DFT results

Crystal  System  Theory  Remark  Ionization potential (IP) [eV]
PtS2  two-dimensional structure, bilayer, parallel stacking, S over S  PBE+D3(BJ)  -  6.01
ordered In0.5Ga0.5S  two-dimensional structure, bilayer, 180° twist, S above a hollow site  hybrid DFT (HSE06)  doubtful  6.80